Calculated properties

At the GFN1-xTB (tight binding) level, HfGeSi₄N₈ [#6] shows a volume of 11.9 Å³ per atom.
At the revPBE+D3 level, BiSbSTe₂ [#160] shows a volume of 31.1 Å³ per atom.